| Compound | Space group | Functional | Minimum swap energy ΔE_swap over pairs of unlike atoms [eV] |
|---|---|---|---|
| Cu₂ZrTe₃ | C2/m | r2SCAN+rVV10 | 2.01 |
| Ag₃NbTe₄ | P4̄3m | r2SCAN+rVV10 | 2.41 |